Calculations on MgSe2Zn (#123) (shear strain of +4.5% between the [110] and [001] directions) with DFT (PBE) yield a ΔE vs. the undeformed cell of 4.909 meV/atom and a τ_shear of 1.726 GPa. Calculations on C2TaZr (#166) (shear strain of +1.5% between the [1-100] and [0001] directions) with CHGNet 0.3.0 (machine-learned potential) yield a ΔE vs. the undeformed cell of 0.617 meV/atom and a τ_shear of 1.147 GPa. Calculations on B27 titanium monosilicide (+1% axial strain in the [001] direction) with PET-OMat-S (machine-learned potential) yield a ΔE vs. the undeformed cell of 1.212 meV/atom and an axial stress under uniaxial loading (tensile positive) of 2.572 GPa. Calculations on Sn2GeSiO8 (C2) (+3% uniaxial strain along [100], other dimensions held) with RPBE yield a ΔE vs. the undeformed cell of 1.308 meV/atom and an axial stress under uniaxial loading (tensile positive) of 0.809 GPa. Calculations on InGa4P4Sb (R3m) (+1% uniaxial strain along [0001]) with DFT-LDA yield a ΔE vs. the undeformed cell of 0.964 meV/atom and an axial stress under uniaxial loading (tensile positive) of 1.351 GPa. Calculations on IGZO (InGaZnO4) (#160) (ε_biax = +1.6% in the (0001) plane) with PET-OMAD-S (machine-learned potential) yield a ΔE vs. the undeformed cell of 4.727 meV/atom and a mean in-plane stress (negative in compression) of 3.921 GPa. With PBE+D3(BJ), we obtain for MoSe4W (#51) (+2% biaxial strain parallel to (100), zero out-of-plane strain) a ΔE vs. the undeformed cell of 10.46 meV/atom and a mean in-plane stress (negative in compression) of 4.276 GPa. With DFT (PBE), we obtain for N5Nb2TaZr2 (#44) ([100] axis strained by +3%, remaining dimensions unchanged) (remark: doubtful) a ΔE vs. the undeformed cell of 13.66 meV/atom. Calculations on calcium nitride hydride (Ca2NH) (#164) (-2% axial strain in the [0001] direction) with PET-OMat-S+D3(BJ) (machine-learned potential) yield a ΔE vs. the undeformed cell of 2.189 meV/atom and an axial stress under uniaxial loading (tensile positive) of -2.247 GPa. With PET-OMAD-S (machine-learned potential), we obtain for w-boron nitride (#186) (-1% axial strain in the [11-20] direction) a ΔE vs. the undeformed cell of 1.595 meV/atom and an axial stress under uniaxial loading (tensile positive) of -8.682 GPa. Calculations on thortveitite-type cadmium pyroarsenate (#12) (+1.5% biaxial strain parallel to (001), zero out-of-plane strain) with DFT (PBE) yield a ΔE vs. the undeformed cell of 3.367 meV/atom and a mean in-plane stress (negative in compression) of 2.730 GPa. Calculations on Hf2ZrSnS8 (P2/m) (+2.4% biaxial strain in the (001) plane) with MACE-MPA-0+D3(BJ) (machine-learned potential) yield a ΔE vs. the undeformed cell of 12.72 meV/atom and a mean in-plane stress (negative in compression) of 3.655 GPa. Calculations on Cd2SSe (#115) (-1% axial strain in the [100] direction) with DFT (PBEsol) yield a ΔE vs. the undeformed cell of 0.739 meV/atom and an axial stress under uniaxial loading (tensile positive) of -0.506 GPa. With PET-MAD-S 1.6 (machine-learned potential), we obtain for 8H-zinc sulphide (ε_biax = -0.5% in the (10-10) plane) a ΔE vs. the undeformed cell of 0.375 meV/atom and a mean in-plane stress (negative in compression) of -0.642 GPa. Calculations on AlAs4In4P (#8) (ε_biax = -1% in the (010) plane) with PET-OMAD-S (machine-learned potential) yield a ΔE vs. the undeformed cell of 1.871 meV/atom and a mean in-plane stress (negative in compression) of -1.128 GPa. Calculations on In5Al3N8 (P3m1) (+0.8% biaxial strain in the (0001) plane) with PET-OMat-S (machine-learned potential) yield a ΔE vs. the undeformed cell of 1.584 meV/atom and a mean in-plane stress (negative in compression) of 2.197 GPa. Calculations on AlAs2In3P2 (#25) (ε_biax = +1.5% in the (001) plane) with DFT (PBE) yield a ΔE vs. the undeformed cell of 3.074 meV/atom and a mean in-plane stress (negative in compression) of 1.235 GPa. Calculations on Mg3O8Zn5 (#6) (+2% axial strain in the [001] direction) with rigid-ion Morse (force field) yield a ΔE vs. the undeformed cell of 1.563 meV/atom and an axial stress under uniaxial loading (tensile positive) of 2.155 GPa. Calculations on Al4Ge4LuSr (#10) (+2.4% biaxial strain parallel to (001), zero out-of-plane strain) with DFT (PBE) (remark: doubtful) yield a ΔE vs. the undeformed cell of 10.90 meV/atom. Calculations on GeSi3O8 (C2) (+0.5% biaxial strain in the (001) plane) with DFT (PBE) yield a ΔE vs. the undeformed cell of 0.082 meV/atom and a mean in-plane stress (negative in compression) of 0.313 GPa. With DFT (PBEsol), we obtain for N2OSiTi (#9) (+0.5% axial strain in the [001] direction) a ΔE vs. the undeformed cell of 0.141 meV/atom and an axial stress under uniaxial loading (tensile positive) of 0.666 GPa. With DFT-LDA, we obtain for BiSbTe3 (#11) (ε_biax = +1% in the (001) plane) a ΔE vs. the undeformed cell of 1.281 meV/atom and a mean in-plane stress (negative in compression) of 0.626 GPa. With CHGNet 0.3.0 (machine-learned potential), we obtain for HfWN2 (P-6m2) (+2.4% uniaxial strain along [0001], other dimensions held) a ΔE vs. the undeformed cell of 9.466 meV/atom and an axial stress under uniaxial loading (tensile positive) of 10.99 GPa. Calculations on Ge3O8Sn (#12) (ε_biax = +0.5% in the (001) plane) with SevenNet-0 (machine-learned potential) yield a ΔE vs. the undeformed cell of 0.511 meV/atom and a mean in-plane stress (negative in compression) of 1.571 GPa.